Computed values

crystal	symmetry	functional	result
Al2Pt5Sc	No. 139	r2SCAN	occupation n_3d per Sc atom 1.8; centre of gravity of the occupied Sc 3d states with respect to the Fermi energy -3.24 eV; occupation n_5d per Pt atom 9.0; centre of gravity of the occupied Pt 5d states with respect to the Fermi energy -3.89 eV; occupation n_3p per Al atom 2.2; centre of gravity of the occupied Al 3p states with respect to the Fermi energy -5.30 eV
FePt9Sc2	No. 123	r2SCAN	occupation n_3d per Sc atom 1.8; centre of gravity of the occupied Sc 3d states with respect to the Fermi energy -3.16 eV; occupation n_3d per Fe atom 6.3; centre of gravity of the occupied Fe 3d states with respect to the Fermi energy -4.24 eV; occupation n_5d per Pt atom 9.0; centre of gravity of the occupied Pt 5d states with respect to the Fermi energy -3.48 eV
AsFeTa4	No. 124	r2SCAN	occupation n_5d per Ta atom 4.0; centre of gravity of the occupied Ta 5d states with respect to the Fermi energy -2.37 eV; occupation n_3d per Fe atom 6.8; centre of gravity of the occupied Fe 3d states with respect to the Fermi energy -2.14 eV; occupation n_4s per As atom 1.5; centre of gravity of the occupied As 4s states with respect to the Fermi energy -12.72 eV
CrO12Rb2Te3	No. 166	r2SCAN	occupation n_5p per Te atom 1.3; Te 5p-band center vs. VBM (occupied states) -6.66 eV; occupation n_2p per O atom 5.0; O 2p-band center vs. VBM (occupied states) -3.36 eV
BiCTi2	No. 166	r2SCAN	occupation n_3d per Ti atom 2.8; centre of gravity of the occupied Ti 3d states with respect to the Fermi energy -2.43 eV; occupation n_2p per C atom 3.4; centre of gravity of the occupied C 2p states with respect to the Fermi energy -3.65 eV; occupation n_6s per Bi atom 1.8; centre of gravity of the occupied Bi 6s states with respect to the Fermi energy -11.67 eV
SrPt3Ge2	P63/mmc	r2SCAN	occupation n_5d per Pt atom 9.0; centre of gravity of the occupied Pt 5d states with respect to the Fermi energy -3.66 eV; occupation n_4s per Ge atom 1.5; centre of gravity of the occupied Ge 4s states with respect to the Fermi energy -9.28 eV; occupation n_4p per Ge atom 3.0; centre of gravity of the occupied Ge 4p states with respect to the Fermi energy -3.92 eV
Cs2I4O11	No. 173	r2SCAN	occupation n_5p per Cs atom 6.0; Cs 5p-band center vs. VBM (occupied states) -6.03 eV; occupation n_5p per I atom 2.2; I 5p-band center vs. VBM (occupied states) -5.07 eV; occupation n_2p per O atom 4.9; O 2p-band center vs. VBM (occupied states) -2.28 eV
Br2ClTl3	No. 71	r2SCAN+rVV10	occupation n_6s per Tl atom 1.9; Tl 6s-band center vs. VBM (occupied states) -3.86 eV; occupation n_6p per Tl atom 0.8; occupation n_4p per Br atom 5.4; Br 4p-band center vs. VBM (occupied states) -2.04 eV; occupation n_3p per Cl atom 5.4
AgF5Si	No. 15	r2SCAN	occupation n_4d per Ag atom 10; Ag 4d-band center vs. VBM (occupied states) -0.35 eV; occupation n_3p per Si atom 0.6; Si 3p-band center vs. VBM (occupied states) -6.93 eV; occupation n_2p per F atom 5.6; F 2p-band center vs. VBM (occupied states) -4.61 eV
AlBaCaF7	No. 13	r2SCAN	occupation n_5p per Ba atom 5.9; Ba 5p-band center vs. VBM (occupied states) -8.55 eV; occupation n_3p per Al atom 0.5; Al 3p-band center vs. VBM (occupied states) -3.22 eV; occupation n_2p per F atom 5.8; F 2p-band center vs. VBM (occupied states) -1.73 eV
InPdTi4	No. 123	r2SCAN	occupation n_5p per In atom 2.5; centre of gravity of the occupied In 5p states with respect to the Fermi energy -3.08 eV
solid ethanol (C2H6O)	No. 7	r2SCAN+rVV10	occupation n_2p per C atom 3.1; C 2p-band center vs. VBM (occupied states) -3.97 eV; occupation n_1s per H atom 0.7; H 1s-band center vs. VBM (occupied states) -4.38 eV; occupation n_2p per O atom 4.8; O 2p-band center vs. VBM (occupied states) -3.08 eV
AgBi2CuMg2	No. 6	r2SCAN	occupation n_3d per Cu atom 9.8; centre of gravity of the occupied Cu 3d states with respect to the Fermi energy -3.58 eV; occupation n_4d per Ag atom 9.8; centre of gravity of the occupied Ag 4d states with respect to the Fermi energy -5.85 eV; occupation n_6s per Bi atom 1.9; centre of gravity of the occupied Bi 6s states with respect to the Fermi energy -11.49 eV
K3CeP2S8	P21/c	r2SCAN+rVV10	occupation n_3p per S atom 4.7; S 3p-band center vs. VBM (occupied states) -3.14 eV
CHf2N4	No. 164	r2SCAN	occupation n_5d per Hf atom 2.0; Hf 5d-band center vs. VBM (occupied states) -3.37 eV; occupation n_2p per C atom 1.9; C 2p-band center vs. VBM (occupied states) -5.61 eV; occupation n_2p per N atom 4.1; N 2p-band center vs. VBM (occupied states) -3.22 eV
BaBS3	P1	r2SCAN+rVV10	occupation n_5p per Ba atom 6.0; Ba 5p-band center vs. VBM (occupied states) -12.57 eV; occupation n_2p per B atom 2.3; occupation n_3p per S atom 4.7; S 3p-band center vs. VBM (occupied states) -2.88 eV
LaBiCl6	C2/m	r2SCAN+rVV10	occupation n_5d per La atom 1.5; occupation n_4f per La atom 0.2; La 4f-band center vs. VBM (occupied states) -1.11 eV; occupation n_6s per Bi atom 2.0; Bi 6s-band center vs. VBM (occupied states) -8.69 eV; occupation n_6p per Bi atom 1.8
Y2Rh4Ga3Al	P-4m2	r2SCAN	occupation n_4p per Ga atom 2.2; centre of gravity of the occupied Ga 4p states with respect to the Fermi energy -3.13 eV; occupation n_3p per Al atom 1.9; centre of gravity of the occupied Al 3p states with respect to the Fermi energy -3.48 eV
Na5O5V	No. 57	r2SCAN	occupation n_3d per V atom 3.0; V 3d-band center vs. VBM (occupied states) -4.58 eV; occupation n_2p per O atom 5.1; O 2p-band center vs. VBM (occupied states) -2.85 eV
Hf4In3	P6/mmm	r2SCAN	occupation n_5d per Hf atom 3.0; centre of gravity of the occupied Hf 5d states with respect to the Fermi energy -1.53 eV; occupation n_5s per In atom 0.9; centre of gravity of the occupied In 5s states with respect to the Fermi energy -6.62 eV; occupation n_5p per In atom 2.4; centre of gravity of the occupied In 5p states with respect to the Fermi energy -3.44 eV
PdCu3	I4/mmm	r2SCAN	occupation n_4d per Pd atom 9.5; centre of gravity of the occupied Pd 4d states with respect to the Fermi energy -3.06 eV; occupation n_3d per Cu atom 9.8; centre of gravity of the occupied Cu 3d states with respect to the Fermi energy -2.60 eV
Mg6Cu2Al	Immm	r2SCAN	occupation n_3d per Cu atom 9.8; centre of gravity of the occupied Cu 3d states with respect to the Fermi energy -3.46 eV; occupation n_3p per Al atom 3.6; centre of gravity of the occupied Al 3p states with respect to the Fermi energy -2.67 eV
Co4ZnGa11	P2/m	r2SCAN	occupation n_4p per Ga atom 2.1; centre of gravity of the occupied Ga 4p states with respect to the Fermi energy -4.25 eV
C7H3Cl2N	No. 12	r2SCAN+rVV10	occupation n_3p per Cl atom 5.0; Cl 3p-band center vs. VBM (occupied states) -2.97 eV
Au3La2PdZn4	No. 115	r2SCAN	occupation n_5d per La atom 2.3; centre of gravity of the occupied La 5d states with respect to the Fermi energy -2.44 eV; occupation n_4f per La atom 0.2; centre of gravity of the occupied La 4f states with respect to the Fermi energy -1.86 eV; occupation n_4d per Pd atom 9.5; centre of gravity of the occupied Pd 4d states with respect to the Fermi energy -3.01 eV
O8Ta2Zn3	No. 15	r2SCAN	occupation n_3d per Zn atom 9.9; Zn 3d-band center vs. VBM (occupied states) -4.08 eV; occupation n_5d per Ta atom 2.3; Ta 5d-band center vs. VBM (occupied states) -3.59 eV; occupation n_2p per O atom 5.1; O 2p-band center vs. VBM (occupied states) -2.40 eV
AuGe2In3Y3	No. 189	r2SCAN	occupation n_4d per Y atom 2.1; centre of gravity of the occupied Y 4d states with respect to the Fermi energy -2.57 eV; occupation n_5d per Au atom 9.5; centre of gravity of the occupied Au 5d states with respect to the Fermi energy -5.70 eV; occupation n_5s per In atom 1.1; centre of gravity of the occupied In 5s states with respect to the Fermi energy -6.33 eV
Sc8CAs3Se4	R-3m	r2SCAN	occupation n_4p per As atom 4.1; centre of gravity of the occupied As 4p states with respect to the Fermi energy -3.40 eV; occupation n_4p per Se atom 4.8; centre of gravity of the occupied Se 4p states with respect to the Fermi energy -4.56 eV
P3N3Cl3F3	Cmc21	r2SCAN+rVV10	occupation n_3p per P atom 1.4; P 3p-band center vs. VBM (occupied states) -5.79 eV; occupation n_2p per N atom 4.4; N 2p-band center vs. VBM (occupied states) -2.45 eV; occupation n_3p per Cl atom 5.2; Cl 3p-band center vs. VBM (occupied states) -2.22 eV
AgBaBr5Cu	No. 15	r2SCAN+U+rVV10	occupation n_4p per Br atom 5.6; centre of gravity of the occupied Br 4p states with respect to the Fermi energy -2.54 eV
Cs2AgP2O7	Cc	r2SCAN	occupation n_2p per O atom 5.1; O 2p-band center vs. VBM (occupied states) -3.32 eV
LaMnO3	No. 15	r2SCAN+U	occupation n_2p per O atom 4.9; centre of gravity of the occupied O 2p states with respect to the Fermi energy -4.26 eV